With PBEsol, we obtain for the (10-10) Pb₂CdS₂Se surface (P-3m1) (3.6 Å thick film) an ionization potential of 4.5 eV.